H_i in amorphous InGaZnO<sub>4</sub> generated with a cooling rate of 270 K/ps (averaged across sites, E<sub>F</sub> at the CBM, relative to half the H<sub>2</sub> energy) was studied in HISS (remark: a learned potential made the glass; not checked against measurements), where its charged-state formation energy (q = +1) equals -0.36 eV and its formation energy of the defect with charge -1 (non-hydride configurations excluded at charge -1) equals 0.54 eV.
Interstitial Na in cubic BAs (F-43m) (charge +1) was studied in r2SCAN meta-GGA, where its isotropic on-site force constant of Na equals 16.1 eV/Å².
Within DD-PBE0, an O vacancy in amorphous In-Ga-Zn oxide (In:Ga:Zn = 3:1:2) (168-atom sample no. 1, Fermi level at the conduction band minimum, against ½O2) (remark: a learned potential made the glass; not checked against measurements) is found to have a formation energy of the energetically most favourable site, charge 0 of 2.48 eV.
Within HSE06 hybrid DFT, C on Si's site near the interface of nitrided SiO2 on the polar faces of 4H-SiC (5.8 Å into the 4H-SiC from interface 1, the Si face, (0001), of 4H-SiC against nitrided SiO2, at a site bonded to 4 C) (remark: one site in one model) is found to have a net spin moment, q = +1 of 1 μB, a minimum bond length at the C atom (C–C bond), charge state +1 of 1.504 angstrom, an atomic charge of C in the intrinsic atomic orbital basis, charge state +1 of 0.19 e and a maximum Hirshfeld spin moment on a single atom (C), charge state +1 of 0.53 μB.
Within RPBE, N at the Σ9 (221)[1-10] symmetric tilt grain boundary in bcc Mo (one solute atom per 0.89 nm²) (remark: only its sign in r2SCAN was checked against measurements) is found to have an effect of solute on work of separation, per solute atom, Rice-Wang (positive = cohesion-enhancing, negative = embrittling), without solute rearrangement to other surface sites of -0.10 eV.
the dissociation of adsorbed N<sub>2</sub>O into adsorbed N<sub>2</sub> and O on Ru(0001) at an EtCp precoverage of 1.9 nm⁻² (A = 1.59 nm²) was studied in r2SCAN+rVV10//rev-vdW-DF2 (remark: the same calculation in rev-vdW-DF2 missed its lab check on clean surfaces' barriers; the barrier may be too high, as the path starts above the reactants' lowest state; the saddle has no imaginary mode on a rigid slab; the saddle is mainly another motion than the bond's breaking), where its E<sub>a</sub> from the adsorbed reactant equals 0.64 eV, its activation energy of the reverse reaction from the separately adsorbed products equals 3.23 eV and its apparent activation barrier, referenced to the gas-phase reactant equals -1.21 eV.
Within r2SCAN meta-GGA, an O atom (bonded to 3 Ga; 2.32 Å from the defect) at interstitial H (charge +1; as a hydroxyl; nearest metals Ga at 2.4 Å, Ga at 2.6 Å, Ga at 2.6 Å, Ga at 3.1 Å and Ga at 3.4 Å) in amorphous form of Ga<sub>2</sub>O<sub>3</sub> (remark: such values missed their lab check; a learned potential made the glass; includes a lasting rearrangement of the glass) is found to have a C_Q(¹⁷O) of 5.73 MHz and a η (EFG) of 0.12.
Within LAK on r2SCAN geometries, an O atom (bonded to 2 In and 1 Ga; 3.41 Å from the defect) at interstitial H (charge -1; as a hydroxyl; nearest metals Ga at 2.3 Å, In at 2.5 Å, In at 2.8 Å, In at 3.1 Å and In at 3.4 Å) in amorphous oxide of In and Ga in the atomic ratio 1:1 (remark: such values missed their lab check; a learned potential made the glass; metals trap two of the electrons, and in HSE06 such forms are almost never as stable as charge +1; includes a lasting rearrangement of the glass) is found to have a C_Q(¹⁷O) of 4.25 MHz.
the 8-formula-unit SrTiO<sub>3</sub> perovskite supercell with 5 Hf substituted for Ti (one special quasirandom structure, stress-free, space group P1, pseudo-cubic axes ordered a ≤ b ≤ c) was studied in DFT (PBEsol) (remark: the same calculation in r2SCAN+rVV10 missed its lab check; the cell is polar, so this may be a frozen ferroelectric's response; omits the quantum motion that keeps real SrTiO3 non-polar), where its soft TO mode frequency for E ∥ a equals 151 cm⁻¹, its polar soft-mode frequency ω<sub>SM</sub> along b equals 178 cm⁻¹, its soft-mode frequency along the c axis equals 72 cm⁻¹, its a-axis soft-mode contribution normalized to the a-axis ionic dielectric constant equals 0.12, its Δε<sub>soft</sub>/ε<sub>ion</sub> along b equals 0.20 and its proportion of the ionic dielectric response along c arising from the soft phonon equals 0.13.
Within optB88-vdW//rev-vdW-DF2, the reaction AlH(CH<sub>3</sub>)<sub>2</sub>I* + Cu* → AlH(CH<sub>3</sub>)I* + Cu(CH<sub>3</sub>)* on Al-terminated θ-CuAl<sub>2</sub>(001) (remark: the same calculation in rev-vdW-DF2 missed its lab check; the surface itself rearranges; the saddle is only one stage's, and another may be higher; DFT didn't follow the whole path) is found to have an energy barrier measured from the isolated adsorbed reactants of 0.61 eV.
cubic Cu (copper) (Fm-3m, no. 225) (tensile loading in the [111] direction, uniaxial stress state) was studied in r2SCAN meta-GGA (remark: past the first instability in r2SCAN), where its min. phonon freq. (12.5% tensile strain, small-supercell q-points, excl. Γ acoustic modes, imaginary if < 0) equals 1.47 THz, its min. phonon freq. (15% tensile strain, small-supercell q-points, excl. Γ acoustic modes, imaginary if < 0) equals 0.52 THz and its min. phonon freq. (17.5% tensile strain, small-supercell q-points, excl. Γ acoustic modes, imaginary if < 0) equals -1.14 THz.
a substrate-free film of 26 cation planes cut parallel to (210) from a halite-type MgO crystal (Fm-3m) (clean slab) was studied in LDA on r2SCAN+rVV10 geometries (remark: not checked against measurements), where its surface energy σ (mean of both faces) equals 1.9 J/m², its energy relative to the bulk rock salt (Fm-3m) phase equals 182.4 meV per cation and its magnitude of the vacuum potential step across the slab equals 0.00 eV.
Within transition-state theory on ωB97M-V//r2SCAN+rVV10, the reaction SiH3(nBu) → SiH2(nBu)* + H* (SiH3(nBu) = butylsilane) on OH-terminated amorphous Al<sub>2</sub>O<sub>3</sub> (7.2 OH nm⁻²) (1.11 nm² surface unit cell, gas-phase pressure of 10 Pa) (remark: r2SCAN+rVV10 missed its lab check on sticking probabilities; includes a surface proton's move; one patch of a glass that a learned potential made; the product can fall back, so it assumes a further step that takes 1 s; the product is barely a minimum; the slab has a lower form; with estimated vibrations) is found to have a log10(net TOF / s⁻¹) at 150 °C, without competing reactions of -16.3, a log10(net TOF / s⁻¹) at 250 °C, without competing reactions of -16.1, a log10(net TOF / s⁻¹) at 350 °C, without competing reactions of -16.0 and a log10(net TOF / s⁻¹) at 450 °C, without competing reactions of -16.0.
the gas-phase reaction GaH2(NMe2) → GaH2 + NMe2 was studied in CCSD(T)//PBE0-D3(BJ) (remark: not checked against measurements), where its ΔH<sub>diss</sub>(298 K) of the bond equals 350.5 kJ mol⁻¹.
a single O<sub>2</sub> molecule in an interstitial position in amorphous 3:1 In-Ga oxide (at a site beside a void where it rests at charge 0 as a triplet O2 molecule, with O bonded to In at 2.64 Å, and O bonded to In at 2.51 Å, In at 2.51 Å, Fermi level at the conduction band minimum, against O2 gas) was studied in HSE06 hybrid DFT (remark: a learned potential made the glass; not checked against measurements, and a related check on crystals missed; without dispersion; one site in one model; includes a lasting rearrangement of the glass), where its charged-state formation energy (q = -1) equals 0.36 eV and its charged-state formation energy (q = -2) equals 0.08 eV.
substitutional O<sub>2</sub> on the S site in freestanding single-layer 1T-SnS<sub>2</sub> was studied in HSE06 hybrid DFT (remark: a lower bound, as the guest's own compounds aren't counted; not checked against measurements), where its defect formation energy in the neutral charge state, Sn-rich limit, O<sub>2</sub> gas as the O reservoir equals -2.70 eV and its defect formation energy in the neutral charge state, S-rich limit, O<sub>2</sub> gas as the O reservoir equals -2.02 eV.
cyclo[C(CH2CH3)CH2CH2CH2CH] adsorbed on Al-terminated RuAl(100) was studied in detailed balance with unit sticking on optB88-vdW//rev-vdW-DF2 (remark: the same calculation in rev-vdW-DF2 missed its lab check on binding energies), where its log10 k<sub>des</sub> (s⁻¹) at 200 °C equals 6.3, its log10 k<sub>des</sub> (s⁻¹) at 300 °C equals 8.4 and its log10 k<sub>des</sub> (s⁻¹) at 400 °C equals 9.8.
An O atom (bonded to 2 In and 2 Zn; 2.97 Å from the defect) at an O vacancy (charge 0; the missing O was bonded to 1 In and 3 Zn; nearest metals Zn at 1.7 Å, Zn at 1.8 Å, Zn at 2.1 Å, In at 2.2 Å and Zn at 2.9 Å) in amorphous In-Zn oxide (In:Zn = 1:5) was studied in LAK on r2SCAN geometries (remark: such values missed their lab check; a learned potential made the glass; it may ionize in a larger cell), where its C_Q(¹⁷O) equals 2.20 MHz.
Within ωB97X-D3(BJ), gaseous Ru(CO)4(PMe3) (name: tetracarbonyl(trimethylphosphine)ruthenium) is found to have an E<sub>ZPE</sub> of 4.070 eV.
a single Ir adatom on suspended single-layer 1H-MoS<sub>2</sub> containing one S vacancy in its upper face, at 4% biaxial tension was studied in rev-vdW-DF2 on r2SCAN+rVV10 geometries (remark: not checked against measurements; leaving the opening costs more), where its through-layer migration barrier for an atom landing on the upper face, relative to its landing site equals 2.44 eV and its activation energy for passing through the sheet from below, starting from the landing site equals 2.44 eV.
Within r2SCAN+rVV10, a C atom (in CH3; bonded to 3 H, and to Si of the surface) of reacted HfCp2Me2 (split into C11H13ClHf (with Cl from the slab, with no bond to the surface) and CH3 (on Si)) on Si(100)-(2×1), with one Cl on each dimer atom (coverage 0.85 per nm²) (remark: other products may be lower) is found to have an internuclear distance of the carbon-hydrogen bond of 1.09 angstrom, an adsorbate–surface C–Si bond length of 1.87 angstrom and a perpendicular height above the outermost heavy atom of the adsorbate-free substrate of -0.1 angstrom.
Within HSE06//r2SCAN+rVV10, the removal of one surface atom as H2O(g) on rearranged, fluorinated (-111) surface of monoclinic ZrO<sub>2</sub> with fluorine on it, after adsorbing 4.5 molecules of HF per square nanometer (cell area 1.33 nm²) (remark: not checked against measurements; a rebuilt layer, which a real surface needn't reach; an upper bound) is found to have a removal energy of the most easily removed site found, with surface species providing any ligands of 1.13 eV.
The S<sub>Ge</sub> defect in diamond-cubic germanium (Fd-3m, no. 227) (N↑ − N↓ equivalent to 0 μB at q = +2 and 1 μB at q = +1) was studied in DD-r2SCAN (remark: such values missed their lab check), where its Franck–Condon energy E<sub>FC</sub> in final charge state +2, from the ground-state geometry of initial charge state +1 equals 0.02 eV, its dimensionless Huang–Rhys coupling constant S for the defect relaxing in charge state +2 from its charge +1 geometry equals 1.2, its effective phonon frequency ħΩ for charge state +2 in the +2/+1 configuration coordinate diagram equals 20 meV, its Franck–Condon energy E<sub>FC</sub> in final charge state +1, from the ground-state geometry of initial charge state +2 equals 0.02 eV, its dimensionless Huang–Rhys coupling constant S for the defect relaxing in charge state +1 from its charge +2 geometry equals 1.2 and its effective phonon frequency ħΩ for charge state +1 in the +2/+1 configuration coordinate diagram equals 20 meV.
Within optB88-vdW//rev-vdW-DF2, the reaction Si2H6* + F* → SiH3SiH2* + HF* on W(110) (remark: not checked against measurements; an adsorbate has partly split) is found to have an energy of reaction with all species adsorbed separately of 1.36 eV.